1. RuFeSi in Cmcm, (100) facet, thickness t = 7.6 Å: LDA work function 5.3 eV